{"formula": "c-[CCHCHCHCHCH]* + O* → c-[CCCHCHCHCH]* + OH* on Ru(10-15)", "xc": "rev-vdW-DF2", "remark": "this method missed its lab check", "activation barrier from the separately adsorbed reactants [eV]": 1.66}
{"formula": "the reaction Mo(PhEt)2* + O* → Mo(cyclo[C(CHCH3)CHCHCHCHCH])(PhEt)* + OH* on Mo(111)", "case": "PhEt: ethylbenzene", "xc": "RPBE//rev-vdW-DF2", "remark": "a lower minimum lies just before the saddle", "activation barrier from the separately adsorbed reactants [eV]": 0.68}